Calculated properties

orthorhombic ordered W₀.₂₅Mo₀.₇₅Te₂ [Pmm2, no. 25] by HSE06@PBE → computed band gap 1.12 eV